{"formula": "clean TiN(100) slab", "case": "etch step SF6(g) → 2 F (each on 1 Ti) + SF4 (on 1 Ti), where the SF4 is held only through its F, with no bond from its S to the surface (SF6 breaking its S-F bond), in-plane supercell area: 1.16 nm2", "xc": "rev-vdW-DF2//r2SCAN+rVV10", "remark": "not checked against measurements", "reaction energy ΔE_r from the isolated reactants to the product [eV]": -5.64}